Ga2BP3N8 (R3) by DFT (r2SCAN) => net spin moment 0.00 Bohr magnetons per atom
AlSi3C3N (R3m) by hybrid DFT (HSE06) => net spin moment 0.00 Bohr magnetons per atom
NaPdCu2ZnBi (Cm) by DFT (r2SCAN) => net spin moment 0.00 Bohr magnetons per atom
Fe6SiB2 (Immm) by DFT (r2SCAN) => net spin moment 1.51 Bohr magnetons per atom
Ni5O8 (P-1) by r2SCAN+U (remark: the magnetic order is undecided) => net spin moment 0.31 Bohr magnetons per atom
MgMnB2O5 (P-1) by r2SCAN+U => net spin moment 0.00 Bohr magnetons per atom
YGaH2 (Cmcm) by r2SCAN+rVV10 => net spin moment 0.00 Bohr magnetons per atom
Ca7Pd3O12 (C2) by DFT (r2SCAN) => net spin moment 0.00 Bohr magnetons per atom
CaIn3Se4 (Pm-3m) by r2SCAN+rVV10 => net spin moment 0.00 Bohr magnetons per atom
Zn2InAsSe2 (P3m1) by r2SCAN+rVV10 => net spin moment 0.00 Bohr magnetons per atom
Ca7Si16O39 (R-3) by DFT (r2SCAN) => net spin moment 0.00 Bohr magnetons per atom
Ag2GaVO2(AsO4)2 (Pna2_1) by r2SCAN+rVV10 => net spin moment 0.00 Bohr magnetons per atom
Nb4C3O2 (R-3m) by DFT (r2SCAN) => net spin moment 0.00 Bohr magnetons per atom
KNa2CoV2O8 (P-3m1) by r2SCAN+rVV10 => net spin moment 0.00 Bohr magnetons per atom
Sc3SeS3 (Cm) by DFT (r2SCAN) => net spin moment 0.00 Bohr magnetons per atom
Ta2CSe2 (P-3m1) by r2SCAN+D4 => net spin moment 0.00 Bohr magnetons per atom
In3Ir5S12 (Imma) by r2SCAN+rVV10 => net spin moment 0.00 Bohr magnetons per atom
La3AlO6 (Cmc21) by DFT (r2SCAN) => net spin moment 0.00 Bohr magnetons per atom
LiNO3 (R-3c) by rev-vdW-DF2 => net spin moment 0.00 Bohr magnetons per atom
MgAl2SiN4 (Pc) by DFT (r2SCAN) => net spin moment 0.00 Bohr magnetons per atom
TaZn2 (Fd-3m) by r2SCAN+rVV10 => net spin moment 0.00 Bohr magnetons per atom
In2Se3 (P6_3mc) by r2SCAN+rVV10 => net spin moment 0.00 Bohr magnetons per atom
CrUTiO6 (P312) by DFT (r2SCAN) => net spin moment 0.44 Bohr magnetons per atom
ZnAl2GeN4 (I-42m) by hybrid DFT (HSE06) => net spin moment 0.00 Bohr magnetons per atom
CaTi2O2N2 (R-3m) by rev-vdW-DF2 => net spin moment 0.00 Bohr magnetons per atom
Ba3Sn2O5S2 (I4/mmm) by r2SCAN+rVV10 => net spin moment 0.00 Bohr magnetons per atom
InCl (P-43m) by DFT (r2SCAN) => net spin moment 0.00 Bohr magnetons per atom
La4GeI5 (C2/m) by r2SCAN+rVV10 => net spin moment 0.00 Bohr magnetons per atom
Ni(BrO3)2 (P21/c) by r2SCAN+U => net spin moment 0.22 Bohr magnetons per atom
Tl12Ti5O16 (I23) by DFT (r2SCAN) => net spin moment 0.00 Bohr magnetons per atom
TlSe-type TlInTe2 by r2SCAN+rVV10 => net spin moment 0.00 Bohr magnetons per atom
Al2CO (I-42d) by hybrid DFT (HSE06) => net spin moment 0.00 Bohr magnetons per atom